Simulation summary

Crystal	Space group	Case	Method	Remark	Result
Mo<sub>2</sub>Ti<sub>2</sub>CN	I-4m2, #119	-	PET-OMAD-S (machine-learned potential)	without LO-TO splitting	highest zone-center phonon 761 cm⁻¹
K<sub>2</sub>Sb<sub>2</sub>HfS<sub>6</sub>	P-3, #147	(10-10) face, 11.7 Å thin film	DFT-PBEsol	-	ionization energy 4.07 eV
ordered Mo<sub>0.5</sub>W<sub>0.5</sub>S<sub>2</sub>	P-6m2, #187	Sb atom occupying a Mo lattice site (SbMo), biaxial ε<sub>∥</sub> = -1% on (0001), doping level 1/4	DFT-HSE06	-	net spin moment of the cell 1 μB; largest spin moment on one atom 0.252 μB
Ga3P2As	Cm	-	DFT (LDA)	-	calculated band gap 1.18 eV
Ga2AlAs3	P3m1	-	MS2	-	calculated band gap 0.90 eV
ordered Na<sub>0.5</sub>Li<sub>0.5</sub>Ta<sub>0.5</sub>Nb<sub>0.5</sub>O<sub>3</sub>	R3, #146	-	DFT-PBEsol	-	volume 11.3 Å³ per atom
K<sub>2</sub>Rb<sub>2</sub>OBr<sub>2</sub>	Imm2, #44	-	DFT-PBE	-	bulk modulus 14 GPa
PtIn2Zn	P4/mmm	-	DFT-PBE	-	density of states within about 0.4 eV of the Fermi level 0.315 states/eV per atom